First-principles data

compound, space group, theory, remark, surface band gap as a percentage of the bulk gap at the semi-local level [%]
Cd2BeO3, Cmc21, derived from a search for surface states (r2SCAN), may differ on a face or cut of like energy, 97
γ-indium(III) selenide, #169, derived from a search for surface states (r2SCAN+rVV10), may differ on a face or cut of like energy; a learned potential puts a cut that couldn't be used 0.12 J/m² lower, 86
O₁₂Sc₆Te, #148, derived from a search for surface states (r2SCAN), -, 90
SrBe3O4, P-62c, derived from a search for surface states (r2SCAN), -, 77
FeSSb, #14, derived from a search for surface states (r2SCAN), may differ on a face or cut of like energy, 25
CaO₆Sr₂W, #59, derived from a search for surface states (r2SCAN), the crystal distorts in a learned potential, 80
ordered AgGaSe₁.₅S₀.₅, #5, derived from a search for surface states (r2SCAN+rVV10), may differ on a face or cut of like energy, 100
ordered Ba₀.₂Sr₀.₈O, #12, derived from a search for surface states (r2SCAN), may differ on a face or cut of like energy, 85
MgHgCd2Se4, I-42m, derived from a search for surface states (r2SCAN+rVV10), may differ on a face or cut of like energy, 99
monoclinic aluminum niobate, -, derived from a search for surface states (r2SCAN), may differ on a face or cut of like energy, 91
chalcopyrite zinc silicon arsenide, -, derived from a search for surface states (r2SCAN), may differ on a face or cut of like energy, 47
ordered Cd₀.₅Zn₀.₅GeP₂, #82, derived from a search for surface states (r2SCAN), may differ on a face or cut of like energy, 64
Ba₂O₆SrU, #225, derived from a search for surface states (r2SCAN), a learned potential puts a cut that couldn't be used 0.10 J/m² lower; the crystal distorts in a learned potential, 68
hexagonal InGaO3, P63/mmc, derived from a search for surface states (r2SCAN), -, 67
LaTiO2N, I212121, derived from a search for surface states (r2SCAN), may differ on a face or cut of like energy, 97
CaTi2SnO6, Pmn21, derived from a search for surface states (r2SCAN), may differ on a face or cut of like energy, 100
O₄SnTi, #109, derived from a search for surface states (r2SCAN), -, 86
AgNO3, R-3c, derived from a search for surface states (r2SCAN), may differ on a face or cut of like energy, 97
Ag2CdGeS4, Pc, derived from a search for surface states (r2SCAN), -, 92
cadmium orthogermanate, #62, derived from a search for surface states (r2SCAN), -, 97
NO₂PrZr, #14, derived from a search for surface states (r2SCAN), may differ on a face or cut of like energy; 4f levels left out, 98
ilmenite-type magnesium metagermanate, #148, derived from a search for surface states (r2SCAN), -, 96
InO₉V₃, #11, derived from a search for surface states (r2SCAN), the crystal distorts in a learned potential, 95
CuGaSTe, #9, derived from a search for surface states (r2SCAN), may differ on a face or cut of like energy, 100
β-hafnium molybdate, -, derived from a search for surface states (r2SCAN), may differ on a face or cut of like energy, 78
wurtzite-derived N₃PZn₂, -, derived from a search for surface states (r2SCAN), -, 94
Ag₂S₄SiSr, #23, derived from a search for surface states (r2SCAN+rVV10), may differ on a face or cut of like energy, 98
In2MoO6, P42/mnm, derived from a search for surface states (r2SCAN), may differ on a face or cut of like energy, 76
AgMg2AlTe4, I-42m, derived from a search for surface states (r2SCAN+rVV10), may differ on a face or cut of like energy, 94
BaMg₂P₂, #164, derived from a search for surface states (r2SCAN+rVV10), -, 100
8H-silicon carbide, -, derived from a search for surface states (r2SCAN), -, 44
Cu₂Se₂SiTe₂Zn, #5, derived from a search for surface states (r2SCAN+rVV10), may differ on a face or cut of like energy, 100